Simulation summary

LaRu2P2 in I4/mmm
functional: PBEsol
DOS near EF (about ±0.2 eV): 0.502 states/eV per atom

Ge1 Zr3 in #221, constrained to the Ti3Ge lattice
functional: LDA
DOS near EF (about ±0.2 eV): 1.021 states/eV per atom
mean Fermi velocity ⟨vF⟩: 4.263 10⁵ m/s

As2 Au1 Ge1 in #12, +2% (100) biaxial strain
functional: r2SCAN
DOS near EF (about ±0.2 eV): 0.300 states/eV per atom
mean Fermi velocity ⟨vF⟩: 9.180 10⁵ m/s
strain-induced change in total energy: 7.241 meV/atom
average in-plane stress (tensile positive): 2.761 GPa

N4 Nb2 Ru1 Ti1 in #164
functional: LDA
DOS near EF (about ±0.2 eV): 0.629 states/eV per atom

S1 Sc2 in #186
functional: r²SCAN+SOC
DOS near EF (about ±0.2 eV): 0.901 states/eV per atom

Cu1 Ni1 Pb2 in #164, constrained to the NiCuSb2 lattice
functional: HSE06
DOS near EF (about ±0.2 eV): 0.309 states/eV per atom
mean Fermi velocity ⟨vF⟩: 11.55 10⁵ m/s

Ga1 Hf1 In1 Y1 in #216
functional: HSE06
DOS near EF (about ±0.2 eV): 0.863 states/eV per atom
mean Fermi velocity ⟨vF⟩: 4.035 10⁵ m/s

Ru1 Si3 Sr1 in #107
functional: r2SCAN
DOS near EF (about ±0.2 eV): 0.428 states/eV per atom
isotropically averaged Drude plasma energy: 4.370 eV
in-plane Drude plasma frequency: 4.597 eV
bare c-axis plasma frequency ωp,c: 3.878 eV
bulk resistivity × MFP, directional mean: 15.47 10⁻¹⁶ Ω m²
product of resistivity and electron mean free path in the ab plane: 13.84 10⁻¹⁶ Ω m²

Al2 V2 Zr1 in #127
functional: vdW-DF2
DOS near EF (about ±0.2 eV): 1.007 states/eV per atom

Au1 Hf1 Mn1 Ti1 in #99, constrained to the HfTiMnNi lattice
functional: HSE03
DOS near EF (about ±0.2 eV): 0.593 states/eV per atom
mean Fermi velocity ⟨vF⟩: 4.030 10⁵ m/s

ordered YHg0.75Zn0.25 in #123, pressurized to 8 GPa
functional: LDA
DOS near EF (about ±0.2 eV): 1.092 states/eV per atom

ordered Pd2In0.5Ga0.5Al2 in #12
functional: r2SCAN
DOS near EF (about ±0.2 eV): 0.239 states/eV per atom

Ga2 Sb1 in #194
functional: LDA
remark: doubtful
DOS near EF (about ±0.2 eV): 0.418 states/eV per atom

Mo1 V4 in #166, pressurized to 8 GPa
functional: AM05
DOS near EF (about ±0.2 eV): 1.319 states/eV per atom

Ni2 Si2 Sr1 in #139, -2.4% (001) biaxial strain
functional: PBEsol
DOS near EF (about ±0.2 eV): 0.601 states/eV per atom
strain-induced change in total energy: 10.54 meV/atom
average in-plane stress (tensile positive): -4.292 GPa

Ga1 Ge2 Sb1 Se5 in #156
functional: optB88-vdW
DOS near EF (about ±0.2 eV): 0.346 states/eV per atom